Simulation summary

Calculations on a Zn atom (bonded to 4 O; 2.98 Å from the defect) at an O vacancy holding two H (charge +2; as one H on metal and a hydroxyl; the missing O was bonded to 1 In, 1 Ga and 1 Zn; nearest metals In at 2.0 Å, Ga at 2.0 Å, Zn at 2.5 Å, Zn at 2.9 Å and Ga at 2.9 Å) in amorphous InGaZnO4 (cooled at 3 K/ps) with LAK on r2SCAN geometries (remark: such values missed their lab check; a learned potential made the glass) yield a ⁶⁷Zn NQCC (C_Q) of 30.6 MHz. With HSE06 on r2SCAN geometries, we obtain for a Zn atom (bonded to 4 O; 3.74 Å from the defect) at an O vacancy holding one H (charge +1; as H on metal; the missing O was bonded to 1 Ga and 3 Zn; nearest metals Zn at 1.7 Å, Zn at 1.8 Å, Zn at 2.6 Å, Ga at 3.2 Å and Ga at 3.2 Å) in amorphous gallium zinc oxide with an atomic Ga:Zn ratio of 1:1 (remark: such values missed their lab check; a learned potential made the glass; includes a lasting rearrangement of the glass; the sign means little, as η is near 1) a ⁶⁷Zn NQCC (C_Q) of -28.5 MHz. With r²SCAN, we obtain for a Zn atom (bonded to 4 O; 3.52 Å from the defect) at interstitial H (charge -1; as a hydroxyl; nearest metals Zn at 2.4 Å, Zn at 2.6 Å, Zn at 2.6 Å, Ga at 2.7 Å and In at 2.7 Å) in amorphous 1:1:4 indium-gallium-zinc oxide (remark: such values missed their lab check; a learned potential made the glass; the structure isn't a minimum in HSE06; it may ionize in a larger cell; metals trap two of the electrons, and in HSE06 such forms are almost never as stable as charge +1) a ⁶⁷Zn NQCC (C_Q) of 13.1 MHz and an asymmetry ηQ of the quadrupole coupling tensor of 0.80. Calculations on a Zn atom (bonded to 3 O and 1 H; to 4 O without the defect; 1.73 Å from the defect) at an O vacancy holding one H (charge -1; as H on metal; the missing O was bonded to 3 In and 1 Zn; nearest metals In at 1.7 Å, Zn at 2.0 Å, Zn at 2.2 Å, Zn at 2.7 Å and Zn at 3.0 Å) in amorphous indium zinc oxide with an atomic In:Zn ratio of 1:3 with r²SCAN (remark: such values missed their lab check; a learned potential made the glass; it may ionize in a larger cell; metals trap two of the electrons, and in HSE06 such forms are almost never as stable as charge +1) yield a ⁶⁷Zn NQCC (C_Q) of 14.0 MHz and an asymmetry ηQ of the quadrupole coupling tensor of 0.83. With LAK on r2SCAN geometries, we obtain for a Zn atom (bonded to 4 O at 1.97 to 2.02 Å) in amorphous 5:1:3 indium-gallium-zinc oxide (quenched sample no. 3, free of defects) (remark: such values missed their lab check; a learned potential made the glass; the sign means little, as η is near 1) a ⁶⁷Zn NQCC (C_Q) of -12.5 MHz. With r²SCAN, we obtain for a Zn atom (neighbours O at 1.87, 1.89 and 1.99 Å; nearest metal Zn at 2.66 Å; 2.62 Å from the defect) at an O vacancy (charge +2; the missing O was bonded to 2 In and 2 Zn; nearest metals In at 2.5 Å, Zn at 2.6 Å, Zn at 2.6 Å, Zn at 2.6 Å and In at 2.7 Å) in amorphous 5:1:6 indium-gallium-zinc oxide (remark: such values missed their lab check; a learned potential made the glass) a ⁶⁷Zn NQCC (C_Q) of 47.6 MHz and an asymmetry ηQ of the quadrupole coupling tensor of 0.58. Calculations on a Zn atom (bonded to 4 O at 1.92 to 2.04 Å) in amorphous 2:1:3 indium-gallium-zinc oxide (quenched sample no. 1, free of defects) with LAK on r2SCAN geometries (remark: such values missed their lab check; a learned potential made the glass) yield a ⁶⁷Zn NQCC (C_Q) of 30.6 MHz. Calculations on a Zn atom (bonded to 4 O; 2.62 Å from the defect) at interstitial H (charge -1; as a hydroxyl; nearest metals Zn at 2.4 Å, Zn at 2.5 Å, Zn at 2.5 Å, Zn at 2.6 Å and Zn at 2.7 Å) in amorphous indium zinc oxide with an atomic In:Zn ratio of 1:5 with LAK on r2SCAN geometries (remark: such values missed their lab check; a learned potential made the glass; metals trap two of the electrons, and in HSE06 such forms are almost never as stable as charge +1; includes a lasting rearrangement of the glass; the sign means little, as η is near 1) yield a ⁶⁷Zn NQCC (C_Q) of -12.9 MHz. Calculations on a Zn atom (bonded to 4 O; 3.64 Å from the defect) at an O vacancy holding two H (charge 0; as two H on metals; the missing O was bonded to 1 In, 1 Ga and 2 Zn; nearest metals In at 1.9 Å, Zn at 2.4 Å, Zn at 2.4 Å, Ga at 2.7 Å and Zn at 3.4 Å) in amorphous 1:1:2 indium-gallium-zinc oxide with LAK on r2SCAN geometries (remark: such values missed their lab check; a learned potential made the glass; includes a lasting rearrangement of the glass) yield a ⁶⁷Zn NQCC (C_Q) of 27.5 MHz. With HSE06 on r2SCAN geometries, we obtain for a Zn atom (bonded to 5 O at 2.02 to 2.37 Å) in amorphous 2:1:1 indium-gallium-zinc oxide (quenched sample no. 6, free of defects) (remark: such values missed their lab check; a learned potential made the glass) a ⁶⁷Zn NQCC (C_Q) of -10.9 MHz. With LAK on r2SCAN geometries, we obtain for a Zn atom (neighbours O at 1.85, 1.89 and 1.94 Å; nearest metal Zn at 2.93 Å; 2.16 Å from the defect) at an O vacancy (charge +2; the missing O was bonded to 1 In and 3 Zn; nearest metals Zn at 2.0 Å, Zn at 2.2 Å, Zn at 2.5 Å, In at 2.6 Å and Zn at 3.4 Å) in amorphous indium zinc oxide with an atomic In:Zn ratio of 1:1 (remark: such values missed their lab check; a learned potential made the glass) a ⁶⁷Zn NQCC (C_Q) of 53.4 MHz and an asymmetry ηQ of the quadrupole coupling tensor of 0.30. Calculations on a Zn atom (bonded to 4 O at 1.87 to 2.06 Å) in amorphous indium zinc oxide with an atomic In:Zn ratio of 2:1 (quenched sample no. 1, free of defects) with r2SCAN with semicore states (remark: such values missed their lab check; a learned potential made the glass) yield a ⁶⁷Zn NQCC (C_Q) of -27.6 MHz.